Calculated properties

Cu2InGaTe2Se2 [C2]
functional: r2SCAN+rVV10 and r2SCAN
polaron-renormalized hole effective mass: 0.39 mₑ

IrRh₃Sr₂Sb₄ [P4̄m2], 193Ir Mössbauer spectrum
functional: DFT-r2SCAN
ΔE_Q(Ir): -0.79 mm/s
iridium electric field gradient (V_zz): -5.11 ×10²¹ V/m²
η of the EFG at Ir: 0.00